First-principles data

GGA-PBEsol run on Co₂PtSiGe (space group #38), at 4 GPa finished: average volume per atom = 13.5 Å³ per atom
rVV10 run on alpha-KrF2 (space group I4/mmm), at 2 GPa finished: average volume per atom = 16.6 Å³ per atom
rev-vdW-DF2 run on HgSbAs (space group C2/m) finished: average volume per atom = 27.2 Å³ per atom
PET-OMat-S (machine-learned potential) run on CuInSTe (space group #160) finished: average volume per atom = 26.7 Å³ per atom
r2SCAN meta-GGA run on Ag₂Li₂TiS₄ (space group #121), -2% uniaxial strain along [001] finished: average volume per atom = 20.9 Å³ per atom
rev-vdW-DF2 run on HfZrSnTe₆ (space group #156), +1.6% biaxial strain in the (11-20) plane finished: average volume per atom = 31.6 Å³ per atom
GGA-PBEsol run on Ti4PtGa (space group I422), +0.8% biaxial strain in the (110) plane finished: average volume per atom = 16.3 Å³ per atom
r²SCAN+rVV10 run on Cd₃ZnS₂Te₂ (space group #160) finished: average volume per atom = 28.0 Å³ per atom